Simulation summary

[r2SCAN on r2SCAN+rVV10 geometries] clean Mo(110) surface, surface Mo atom (bonded to 10 Mo, and to 2 C and W of the adsorbate; level with the adsorbate-free surface's top heavy atom) beside the adsorbed product of the step W(CO)5* → W(CO)4* + CO* (earlier: W(CO)6 dissociates at its bond to CO), coverage 0.89 × 10¹⁴ cm⁻² (remark: the product may have lower forms): Bader charge of Mo (ground state) = 0.38 e, Bader charge of Mo (with the core hole, counting its charge) = -0.11 e